DFT results

## CoNi$_{2}$Zn [P4/mmm]
r2SCAN results
cell volume per atom: 11.1 Å3/atom

## ThMgAl$_{48}$Si$_{10}$ [P4/m]
r2SCAN results
cell volume per atom: 16.1 Å3/atom

## RhAuGe$_{2}$ [P$\bar{3}$m1]
r2SCAN results
cell volume per atom: 17.4 Å3/atom

## Cs2Cu2ThS4 [C2/m]
HSE06 results
cell volume per atom: 26.3 Å3/atom